Simulation summary

formula  space group  functional  remark  ΔH_mix relative to MgZnCl4 (C2/m) and MgZnBr4 (C2/m) [meV per atom]
ZnMgBr3Cl  P-1  PBE0  doubtful: it includes the strain energy of another functional's geometry  8.448